HSE06 with spin-orbit coupling gives LiO2Ta (P63/mmc) a calculated VBM–CBM gap of 2.5 eV.

r2SCAN+rVV10 gives Cs4PtSn9 (P63mc) a calculated VBM–CBM gap of 1.5 eV.

HSE06 predicts that MoN4Zn3 (P-43m) has a calculated VBM–CBM gap of 2.6 eV.

HSE06 gives O8Sb3Ta (Pc) a calculated VBM–CBM gap of 3.5 eV.

HSE06 predicts that Ca2MnZr3O9 (P-3) has a calculated VBM–CBM gap of 4.9 eV.

HSE06 gives Si2C2H (P-3m1) a calculated VBM–CBM gap of 2.5 eV.

HSE06+D3 predicts that Se5Sn3W (Pc) has a calculated VBM–CBM gap of 1.0 eV.

HSE06 predicts that HfTi2O6 (C2/m) has a calculated VBM–CBM gap of 4.0 eV.

r2SCANh gives Al2MgN4Sn (I-4) a calculated VBM–CBM gap of 3.4 eV.

HSE06 gives Ir2SiO6 (Cmmm) a calculated VBM–CBM gap of 0.0 eV.

r2SCAN gives Be3Te4Zn (P-43m) a calculated VBM–CBM gap of 2.3 eV.

HSE06 predicts that K3LiSi4 (Pnma) has a calculated VBM–CBM gap of 2.0 eV.